Simulation summary

Q: What does DFT-r2SCAN give for Ga2Al6B8CN15 (P1, no. 1)?
A: The highest spin moment of any atom is 0.340 μ_B.